When a neutral Ru vacancy (V_Ru) in tetragonal CoIr₄Ru₄ [I4/mmm] (periodic cell with 27 atoms) is calculated with PBEsol, the DOS near EF (about ±0.4 eV) is 1.078 states/eV per atom, the spin polarization near EF is -1.83 %, the net spin magnetisation per cell is 1.008 μ_B and the highest spin magnetic moment among all atomic sites is 0.764 μ_B.